Simulation summary

PBEsol at r²SCAN's lattice gives a defect pair of Si-site Mg and antisite Si on the N sublattice in β-trisilicon tetranitride (charge state +1, Cs symmetry) a defect bond length d_Si-N (shortest) of 1.901 angstrom.